{"compound": "Fe₃Ni₂", "space_group": "R3̄m", "system": "(0001) face, 8.1 Å film", "method": "WC", "DOS near E_F (about ±0.2 eV) [states/eV per atom]": 1.269, "DOS spin polarization near E_F [%]": -72.99, "maximum local spin moment [μB]": 3.260}